Computed values

compound	system	theory	remark	result
amorphous Hf50Al26Zr15La9 oxynitride with 31% N	-	r2SCAN+rVV10	a learned potential made the glass	specific heat capacity in the harmonic approximation at 500 K 0.387 kJ/(kg K); specific heat capacity in the harmonic approximation at 600 K 0.401 kJ/(kg K)
non-crystalline O₆₆.₆₇Hf₁₆.₆₇Si₁₆.₆₇	Nb substituting for Hf (Nb_Hf)	HSE06	this method missed its lab check; a learned potential made the glass; often inside a band	σ[ε_vert(0→-1) − E_VBM] over sites 0.22 eV